GFN1-xTB (tight binding) gives InAlPAs (No. 160) (under biaxial strain of +3% in the (0001) plane) a min. optical phonon freq. at Γ (imag. as negative) of 23.96 cm^-1.
PBE gives CaTiO₃ (No. 99) (fixed PbTiO₃ cell) a min. optical phonon freq. at Γ (imag. as negative) of 104.8 cm^-1.
MACE-MPA-0 (machine-learned potential) gives HfZrSnSiS₈ (No. 47) a min. optical phonon freq. at Γ (imag. as negative) of -176.8 cm^-1.
MACE-MPA-0 (machine-learned potential) gives a sheet of ScInS3 (on the lattice of ScInSe3) a min. optical phonon freq. at Γ (imag. as negative) of 39.78 cm^-1.
PBE predicts that Rb₂NiTe₂ (No. 71) has a min. optical phonon freq. at Γ (imag. as negative) of 40.18 cm^-1.
PET-OMat-S (machine-learned potential) gives AgSn2 (Fm-3m) a min. optical phonon freq. at Γ (imag. as negative) of 64.93 cm^-1.
EAM (force field) predicts that hcp Cu (+3% [11-20] uniaxial strain) has a min. optical phonon freq. at Γ (imag. as negative) of 99.66 cm^-1.
r2SCAN gives ThNi₂H₂ (No. 191) a min. optical phonon freq. at Γ (imag. as negative) of 117.2 cm^-1.
In experiments on unstrained TiO2 (anatase, I41/amd), the electronic permittivity is 6.25 (single crystal, from square of refractive index), the refractive index is 2.55 (in air) and the size of the birefringence is 0.073 (at 589 nm, uniaxial negative). PBEsol predicts that anatase TiO2 (I41/amd) (-1.5% biaxial strain in the (001) plane) has a min. optical phonon freq. at Γ (imag. as negative) of 149.9 cm^-1, an average electronic part of the relative permittivity of 6.647, a static refractive index n(0) averaged over directions of 2.578 and a birefringence Δn (ne − no) of -0.125.
Tersoff (force field) gives GeSi3 (P-4m2) (+2% biaxial strain in the (100) plane) a min. optical phonon freq. at Γ (imag. as negative) of 208.6 cm^-1.
PBEsol gives In₂GaAlO₆ (No. 187) ([0001] axis strained by +2.25%, remaining dimensions unchanged) a min. optical phonon freq. at Γ (imag. as negative) of 84.19 cm^-1, an average electronic part of the relative permittivity of 4.314 and a static refractive index n(0) averaged over directions of 2.077.
PBEsol gives HfZrGe2O8 (I-4m2) a min. optical phonon freq. at Γ (imag. as negative) of 101.8 cm^-1.
PET-OMat-S (machine-learned potential) gives K2WBr3I3 (R3m) a min. optical phonon freq. at Γ (imag. as negative) of -28.84 cm^-1.
PBE gives ordered Ba₀.₅Ca₀.₅Ga₂ (No. 47) a min. optical phonon freq. at Γ (imag. as negative) of 56.20 cm^-1.
SevenNet-0+D3(BJ) (machine-learned potential) predicts that rhombohedral Ba₂BiTaO₆ (under biaxial strain of +1.6% in the (0001) plane) has a min. optical phonon freq. at Γ (imag. as negative) of 59.11 cm^-1.
PET-OMat-S (machine-learned potential) gives WMo₂ (No. 164) (under biaxial strain of +3.6% in the (0001) plane) a min. optical phonon freq. at Γ (imag. as negative) of 152.1 cm^-1.
MACE-MPA-0 (machine-learned potential) predicts that Sn₂PbSiO₈ (No. 119) has a min. optical phonon freq. at Γ (imag. as negative) of -100.6 cm^-1.
SevenNet-l3i5 (machine-learned potential) gives Pb₂NbRuO₆ (No. 123) a min. optical phonon freq. at Γ (imag. as negative) of -82.59 cm^-1.
PET-OMat-S (machine-learned potential) gives ScBiAl2O6 (R3) a min. optical phonon freq. at Γ (imag. as negative) of 132.8 cm^-1.
PET-OMat-S (machine-learned potential) predicts that LuCuNBr (No. 156) has a min. optical phonon freq. at Γ (imag. as negative) of -46.74 cm^-1.
SevenNet-0+D3(BJ) (machine-learned potential) gives ordered Cs₀.₅Li₀.₅Te (No. 194) (at 1.5 gigapascals) (remark: doubtful: it relaxed to a cell whose proportions differ from the given one's by over 8%) a min. optical phonon freq. at Γ (imag. as negative) of 13.26 cm^-1.
SevenNet-l3i5 (machine-learned potential) gives InAlO₃ (No. 161) a min. optical phonon freq. at Γ (imag. as negative) of 145.2 cm^-1.
LDA predicts that a sheet of In2SeS (+2% biaxial strain in its plane) has a min. optical phonon freq. at Γ (imag. as negative) of 39.83 cm^-1.
PBE gives ordered Mg₀.₅Cd₀.₅Te (No. 115) (-2.4% [001] uniaxial strain) a min. optical phonon freq. at Γ (imag. as negative) of 43.30 cm^-1.